Computed values

[rev-vdW-DF2] GeCl4 adsorbed on bare Ir(111), coverage 0.98 per nm², intact (remark: partly dissociated, with a bond stretched by over 18%; at best metastable, as a reacted form is lower in r2SCAN+rVV10): shortest bond from adsorbate Ge to surface Ir = 2.44 Å